DFT results

isotropic Eliashberg theory in PBEsol predicts that Ti₂PH₂ (P-3m1, trigonal) has a superconducting transition temperature from isotropic Eliashberg theory of 0.0 K.
isotropic Eliashberg theory in PBEsol gives Hf₂TlS (P-6m2, hexagonal) a superconducting transition temperature from isotropic Eliashberg theory of 0.0 K.